compound & space group & functional & remark & E$_{form}$ [eV/atom] & lab value \\
\hline
InAlSb2 & P-4m2 & PBE & doubtful: it includes the strain energy of another functional's geometry & -0.13 & - \\
tetragonal potassium sodium selenide (KNaSe) & P4/nmm, #129 & PBEsol & - & -1.05 & - \\
cubic cesium lead fluoride & - & vdW-DF-C09 & doubtful: it includes the strain energy of another functional's geometry & -2.72 & - \\
Al8C3Ge3 & C2/m & PET-OMat-S (machine-learned potential) & - & 0.14 & - \\
LaTiAl2O6 & P-3m1 & SevenNet-0 (machine-learned potential) & - & -2.93 & - \\
tetragonal zirconium vanadium hydride (ZrV$_{2}$H$_{4}$) & I4$_{1}$/a, #88 & MACE-MPA-0 (machine-learned potential) & - & -0.42 & - \\
Mg2Pb & Fm-3m & MACE-MPA-0 (machine-learned potential) & - & -0.05 & formation enthalpy = -52.72 kJ/mol, or -0.1821 eV/atom (antifluorite, 300 K) \\
tetragonal scandium yttrium nitride (ScYN$_{2}$) & P4/mmm, #123 & PBEsol & - & -1.90 & - \\
cubic vanadium cobalt silicide (VCo$_{2}$Si) & Fm$\bar{3}$m, #225 & r2SCAN & doubtful: it includes the strain energy of another functional's geometry & -0.48 & - \\
hexagonal lithium gold copper selenide (LiAu$_{2}$CuSe$_{2}$) & P$\bar{6}$m2, #187 & LDA & doubtful: it includes the strain energy of another functional's geometry & -0.12 & - \\
ZnCd3Se4 & P-43m & PBE & - & -0.64 & - \\
trigonal Mg$_{2}$Pb$_{2}$Se$_{3}$Te & P3m1, #156 & PBE & - & -0.73 & - \\